{"compound": "TiPt2", "system": "(010) thin film, around 8 angstroms thick, outermost platinum swapped out for nickel", "method": "PBEsol+DMFT", "largest lasting moment of a d shell in the paramagnet [μB]": 0.435, "largest instantaneous moment of a d shell [μB]": 1.651, "mass enhancement of the quasiparticles": 1.458}